Simulation summary

## AuCu$_{2}$Li (I$\bar{4}$m2, #119)
LAK results
density of states within about 0.2 eV of the Fermi level: 0.252 states/eV per atom
mean Fermi velocity: 10.32 10⁵ m/s

## Au$_{3}$Cu$_{7}$ (C2/m, #12)
HISS results
volume: 13.7 Å³ per atom